formula & space group & functional & average distance between S and its 2 nearest neighbours [Å] & average distance between Se and its 2 nearest neighbours [Å] \\
\hline
Si2SeS3 & P21 & HSE06+D3 & 2.131 & 2.266 \\